Calculated properties

Ga$_3$Pt$_5$ (Pbam) by HSE06 → near-Fermi-level density of states (DOS, window half-width ≈ 0.4 eV) 0.232 states/eV per atom
Se$_4$Ti$_3$ (P6$_3$/m), nitrogen at the selenium position (6-fold site), 6.25% N by AM05 → near-Fermi-level density of states (DOS, window half-width ≈ 0.4 eV) 0.616 states/eV per atom
Ba2Ga3Al4Ge (P-4m2) by r2SCAN (remark: doubtful) → near-Fermi-level density of states (DOS, window half-width ≈ 0.4 eV) 0.201 states/eV per atom
S$_3$SeSn$_4$Te$_4$ (P3m1), aluminum at the tin position (site 1 of 4), 1 in 12 by rVV10 → near-Fermi-level density of states (DOS, window half-width ≈ 0.4 eV) 0.503 states/eV per atom
Ta3B4 (Immm), Pb substituting for Ta (7-fold site), 1 in 15 by HSE06 → near-Fermi-level density of states (DOS, window half-width ≈ 0.4 eV) 0.236 states/eV per atom
FeNbO$_6$Pb$_2$ (I4/mmm), thallium at the lead position, 1 in 6 by r2SCAN (remark: not the ground state) → near-Fermi-level density of states (DOS, window half-width ≈ 0.4 eV) 0.050 states/eV per atom, spin polarisation in the vicinity of the Fermi level 50.06 %, largest local spin magnetic moment μ$_{spin}$ 4.028 μ_B
Ba2Ca7 (P-31m), Hf substituting for Ca (next to 6 Ba and 6 Ca), 4.76% Hf by vdW-DF2 → near-Fermi-level density of states (DOS, window half-width ≈ 0.4 eV) 1.476 states/eV per atom
ordered Zr$_{0.5}$Ti$_{1.5}$C (P$\bar{3}$m1), phosphorus at the carbon position (next to 6 Ti), 1 in 12 by r2SCAN+D3(BJ)-ATM → near-Fermi-level density of states (DOS, window half-width ≈ 0.4 eV) 0.712 states/eV per atom
AuCuPd$_7$ (Cm) by PBEsol → near-Fermi-level density of states (DOS, window half-width ≈ 0.4 eV) 1.372 states/eV per atom, isotropic shear modulus μ (Hill approximation) 55.84 GPa, VRH Young's modulus 153.1 GPa, max. Γ phonon freq. (computed cell) 211.2 cm⁻¹, mixing enthalpy with respect to C2/m Pd$_7$Cu$_2$ and C2/m Pd$_7$Au$_2$ -1.215 meV/atom, isotropic Poisson ratio (VRH) 0.370
Ge$_2$Hf$_3$Ru$_3$Si (P$\bar{6}$2m) by PBEsol → near-Fermi-level density of states (DOS, window half-width ≈ 0.4 eV) 0.442 states/eV per atom
Cs$_3$Hf$_4$KTe$_8$ (R3m) by HSE06 → near-Fermi-level density of states (DOS, window half-width ≈ 0.4 eV) 0.404 states/eV per atom, mixing enthalpy with respect to R3m KHfTe$_2$ and R3m CsHfTe$_2$ 6.961 meV/atom
SiW$_2$ (I4/mcm), gallium at the silicon position, 1 in 8 by AM05 → near-Fermi-level density of states (DOS, window half-width ≈ 0.4 eV) 0.601 states/eV per atom
Ca$_2$Pt$_4$Sn$_3$Zn (P$\bar{4}$m2), neutral interstitial zinc, 30-atom cell by HSE06 → near-Fermi-level density of states (DOS, window half-width ≈ 0.4 eV) 0.370 states/eV per atom
HfPt$_7$ (C2/m), neutral hafnium-on-platinum antisite defect (next to 12 Pt), 32-atom cell by HSE03 → near-Fermi-level density of states (DOS, window half-width ≈ 0.4 eV) 0.565 states/eV per atom
Hf$_2$Se$_8$SnZr (P2/m), arsenic at the selenium position (site 3 of 4), 1 in 16 by rVV10 → near-Fermi-level density of states (DOS, window half-width ≈ 0.4 eV) 0.275 states/eV per atom
1T-PdTe$_2$ by M11-L → near-Fermi-level density of states (DOS, window half-width ≈ 0.4 eV) 0.447 states/eV per atom
IrO$_8$V$_2$W (Imm2), indium at the vanadium position (site 2 of 2), 1 in 6 by BLYP → near-Fermi-level density of states (DOS, window half-width ≈ 0.4 eV) 0.317 states/eV per atom, spin polarisation in the vicinity of the Fermi level 70.05 %, total spin magnetic moment of the cell 6.576 μ_B, largest local spin magnetic moment μ$_{spin}$ 1.562 μ_B
AlMg$_6$O$_8$ (Fm$\bar{3}$m) by MS-B86bl → near-Fermi-level density of states (DOS, window half-width ≈ 0.4 eV) 0.569 states/eV per atom
CoIn$_6$ (P4/mmm), gallium at the indium position (site 1 of 3), 1 in 24 by LDA (VWN) → near-Fermi-level density of states (DOS, window half-width ≈ 0.4 eV) 0.615 states/eV per atom
Al$_2$Cu$_2$NbTa (Amm2), neutral copper vacancy (site 3 of 3), 36-atom cell by r2SCAN+SOC (remark: doubtful: the average over energy may be far from the value at the Fermi level itself, and can even change the other way) → near-Fermi-level density of states (DOS, window half-width ≈ 0.4 eV) 0.657 states/eV per atom
Mg9LaRh3 (P-1), neutral Mg vacancy (next to 1 La, 6 Mg and 3 Rh), 26-atom cell by MS-B86bl → near-Fermi-level density of states (DOS, window half-width ≈ 0.4 eV) 0.531 states/eV per atom
Pd$_{13}$Te$_3$ (Fd$\bar{3}$m), bromine at the tellurium position (site 2 of 2), 1 in 6 by HSE06 → near-Fermi-level density of states (DOS, window half-width ≈ 0.4 eV) 0.416 states/eV per atom
TiMo2CrN4 (Cm), O substituting for N (next to 3 Cr and 3 Ti), 1 in 16 by r2SCAN → near-Fermi-level density of states (DOS, window half-width ≈ 0.4 eV) 0.371 states/eV per atom, spin polarisation in the vicinity of the Fermi level -4.55 %, total spin magnetic moment of the cell 0.379 μ_B, largest local spin magnetic moment μ$_{spin}$ 2.359 μ_B
As$_4$P$_3$SY$_8$ (R$\bar{3}$m), antimony at the phosphorus position, 1 in 6 by PBEsol → near-Fermi-level density of states (DOS, window half-width ≈ 0.4 eV) 0.179 states/eV per atom
ZrPtSe2Te2 (P-3m1), neutral Te vacancy, 24-atom cell by mBEEF → near-Fermi-level density of states (DOS, window half-width ≈ 0.4 eV) 0.356 states/eV per atom
As$_2$SeTeTiZr (Imm2) by N12 → near-Fermi-level density of states (DOS, window half-width ≈ 0.4 eV) 0.242 states/eV per atom
HfK$_4$S$_8$Ti$_3$ (R$\bar{3}$m) by r2SCAN → near-Fermi-level density of states (DOS, window half-width ≈ 0.4 eV) 0.609 states/eV per atom, mixing enthalpy with respect to R$\bar{3}$m KHfS$_2$ and R$\bar{3}$m KTiS$_2$ -9.126 meV/atom
RhV (P4/mmm), germanium at the rhodium position, 1 in 16 by HSEsol → near-Fermi-level density of states (DOS, window half-width ≈ 0.4 eV) 0.662 states/eV per atom
Ga$_2$GeRh$_5$ (Pbam) by r2SCAN+rVV10 → near-Fermi-level density of states (DOS, window half-width ≈ 0.4 eV) 0.522 states/eV per atom
Fe$_2$LaO$_6$Sc (R3), neutral lanthanum vacancy, 40-atom cell by PBEsol (remark: doubtful: the moment doesn't fit the electron count, so bands are partly filled on this k-mesh) → near-Fermi-level density of states (DOS, window half-width ≈ 0.4 eV) 0.439 states/eV per atom, spin polarisation in the vicinity of the Fermi level -68.65 %, total spin magnetic moment of the cell 26.84 μ_B, largest local spin magnetic moment μ$_{spin}$ 3.418 μ_B
MoPAs (C2/m), Te substituting for P, 1 in 12 by HSE06 → near-Fermi-level density of states (DOS, window half-width ≈ 0.4 eV) 0.203 states/eV per atom
Ir$_2$La$_6$RhRu (R3) by PBEsol → near-Fermi-level density of states (DOS, window half-width ≈ 0.4 eV) 0.567 states/eV per atom